First-principles data

crystal, symmetry, system, functional, remark, result
Zr2Ti3Ge4 (zirconium titanium germanide), P2_1/c, -, DFT (r2SCAN), -, ρ 6.67 g cm⁻³; signed distance to the hull of all other phases (positive above) -81 meV atom⁻¹; cohesive energy Ec 5.44 eV atom⁻¹; density of states at the Fermi energy 0.61 per eV per atom
V6IrSi, Pm-3, -, "r2SCAN+DMFT at 600 K with a fixed double counting, paramagnetic", -, "DMFT spectral gap in the paramagnetic state 0.0 eV; DMFT quasiparticle mass enhancement m*/mb 1.20; DMFT Sommerfeld coefficient per mole of formula units 22.9 mJ/(mol K²); maximum DMFT instantaneous local moment √⟨m_z²⟩ 1.82 Bohr magnetons; DMFT long-time local moment along one axis in the paramagnetic state, maximum over sites 0.18 Bohr magnetons"
beta-nickelous oxalate(001) slab, -, -, r2SCAN+U, -, surface energy 0.36 J m⁻²
TaMo2 intermetallic, I4/mmm, -, DFT (r2SCAN), -, bulk elastic modulus 254 GPa
HoPt5Si, P4/mmm, (113) surface, DFT (r2SCAN), -, surface energy 1.88 J m⁻²
CuMnCl3 (copper manganese chloride), C2/c, -, derived from the RPA on the spins' coupling (on r2SCAN+U's orbitals), too small to rank the orders, RPA energy of the ferromagnetic state relative to the most stable antiparallel order 0.2 meV per magnetic atom
MnFe intermetallic, Pmma, (102)-oriented surface, DFT (r2SCAN), -, surface energy 1.98 J m⁻²
FeSi-type SnRh, -, -, DFT (r2SCAN), -, G 63 GPa; Young's modulus (Y) 166 GPa
Y3Ir intermetallic, Pnma, -, DFT (r2SCAN), -, ρ 7.01 g cm⁻³; signed distance to the hull of all other phases (positive above) 2 meV atom⁻¹; cohesive energy Ec 5.47 eV atom⁻¹; density of states at the Fermi energy 0.98 per eV per atom
Rb2CuVS4, Fddd, -, DFT (r2SCAN), -, ΔHf -1.22 eV atom⁻¹
Cs3OBr, P6_3/mmc, -, r2SCAN+rVV10, -, calculated band gap 2.21 eV
AlTa3O9 (aluminum tantalum oxide), P-6c2, -, "r2SCAN, of the electrons alone, at long wavelengths", -, index of refraction (n) 1.629; refractive index anisotropy (Δn) 0.042
LaMg2Bi2 intermetallic, P-3m1, (11-21)-oriented surface, DFT (r2SCAN), -, vacuum work function 3.54 eV
In4CdSb4S, R3m, -, DFT (r2SCAN), -, G 21 GPa; Young's modulus (Y) 55 GPa
BaBeSiO4, Cm, -, AFQMC on cohesion (with the RPA's size correction), -, AFQMC cohesive energy 6.26 eV atom⁻¹; proportion of the cohesion energy arising from correlation effects 28 %
LiCo5S8, F-43m, (100) surface, DFT (r2SCAN), -, surface energy 0.63 J m⁻²
CoZn3 intermetallic, P6_3/mmc, -, DFT (r2SCAN), -, site magnetic moment (max.) 1.50 Bohr magnetons; magnetic polarization J 0.00 T; unsigned degree of spin polarisation at EF 0.00 %; energy change from FM to the most stable non-FM ordering -67 meV per magnetic atom
MgAl2SnN4 (magnesium aluminum tin nitride), I-42m, -, hybrid DFT (HSE06), -, "calculated smallest direct band-gap energy Eg,dir 3.38 eV; calculated electronic band gap Eg with SOC included 3.37 eV"
TiSe5, Cmcm, "temperature: 300, doping: 20", a constant relaxation time in r2SCAN with spin-orbit coupling, -, "S (n-type, 10²⁰ cm⁻³, 300 K, constant τ) -121 uV/K; p-type Seebeck coefficient S (CRTA, p = 10²⁰ cm⁻³, T = 300 K) 41 uV/K"
MnIr2Al4 intermetallic, R-3m, -, r2SCAN with spin-orbit coupling in second variation, -, orbital contribution μL to the moment of the most magnetic atom in r²SCAN 0.035 Bohr magnetons
barium tritelluride, P-42_1m, -, "HSE06, with r2SCAN's spin-orbit correction", -, calculated absorber band gap in the cell 1.38 eV
Pd3Se8 (palladium selenide), R-3, -, DFT (r2SCAN), -, bulk elastic modulus 62 GPa
Sr3AsP2, P-62m, -, DFT (r2SCAN), -, bulk elastic modulus 46 GPa
Ti5O2, C2/c, (100) surface, DFT (r2SCAN), -, vacuum work function 3.15 eV